{"compound": "C20H16Cl2O4", "space_group": "#2", "method": "r²SCAN+rVV10 shifted to the HSE06 gap", "static index of refraction (electronic only)": 1.82, "optical permittivity ε_opt": 3.31, "refractive index at a wavelength of 589 nm": 1.89, "optical birefringence (λ → ∞)": 0.530, "589 nm birefringence": 0.651, "reciprocal dispersive power": 12}